Simulation summary

crystal; case; functional; remark; vertical level above valence band of Si0.75Ge0.25 (charge 0 to -1) [eV]; relaxation energy after the vertical transition (charge 0 to -1) [eV]; vertical level above valence band of Si0.75Ge0.25 (charge -1 to 0) [eV]; relaxation energy after the vertical transition (charge -1 to 0) [eV]; mass-weighted displacement ΔQ between the charge states (0/-1) [amu^½ Å]
N on Si's site near the interface of pseudomorphic Si0.75Ge0.25 on Si(001); 3.1 Å into the Si0.75Ge0.25 from interface 1, at a site bonded to 4 Si; hybrid DFT (HSE06); "one site in one model; this method missed its lab check"; 0.79; 0.20; 0.29; 0.30; 2.3